SbP2 (space group C2/m); r²SCAN+rVV10; CIE 1976 lightness 72; a* coordinate in CIELAB color space 1; b* 3; chroma (C*$_{ab}$) 3
MnCoP (space group Pnma, no. 62); DFT-r2SCAN; CIE 1976 lightness 77; a* coordinate in CIELAB color space -1; b* -1; chroma (C*$_{ab}$) 1
Au$_{2}$BiAs (space group R$\bar{3}$m, no. 166); DFT-r2SCAN; CIE 1976 lightness 90; a* coordinate in CIELAB color space 1; b* -1; chroma (C*$_{ab}$) 2
LaRhGa11 (space group C2/m); DFT-r2SCAN; CIE 1976 lightness 87; a* coordinate in CIELAB color space 2; b* 0.00; chroma (C*$_{ab}$) 2
SrGa$_{2}$Ge$_{2}$ (space group Pnma, no. 62); DFT-r2SCAN; CIE 1976 lightness 79; a* coordinate in CIELAB color space -1; b* -3; chroma (C*$_{ab}$) 3
Au6Zn2In (space group C2/m); DFT-r2SCAN; CIE 1976 lightness 93; a* coordinate in CIELAB color space -1; b* 7; chroma (C*$_{ab}$) 7
Ca3Ga5 (space group Cmcm); DFT-r2SCAN; CIE 1976 lightness 80; a* coordinate in CIELAB color space 3; b* -4; chroma (C*$_{ab}$) 5
Au$_{3}$Al (space group C2/m, no. 12); DFT-r2SCAN; CIE 1976 lightness 83; a* coordinate in CIELAB color space 4; b* 3; chroma (C*$_{ab}$) 5
Ti$_{2}$PtCuGa$_{2}$ (space group P$\bar{6}$m2, no. 187); DFT-r2SCAN; CIE 1976 lightness 77; a* coordinate in CIELAB color space 1; b* 5; chroma (C*$_{ab}$) 5
La$_{6}$ZnGa$_{5}$ (space group Immm, no. 71); DFT-r2SCAN; CIE 1976 lightness 83; a* coordinate in CIELAB color space -5; b* 1; chroma (C*$_{ab}$) 5
SbTeSe3 (space group P21/m); r²SCAN+rVV10; CIE 1976 lightness 71; a* coordinate in CIELAB color space 5; b* -1; chroma (C*$_{ab}$) 5
La$_{5}$SnTe$_{4}$ (space group I4/m, no. 87); r²SCAN+rVV10; CIE 1976 lightness 62; a* coordinate in CIELAB color space -1; b* 7; chroma (C*$_{ab}$) 7